DFT results

We ran r2SCAN+D3(BJ) on the hafnium tin telluride HfSn2Te6 (P-3m1, #164) ((0001)-plane biaxial strain: +1%) and found that its near-Fermi-level density of states (DOS, window half-width ≈ 0.2 eV) is 0.256 states/eV per atom, its energy difference ΔE with respect to the unstrained lattice is 1.634 meV per atom and its average in-plane stress (tensile positive) is 0.767 GPa.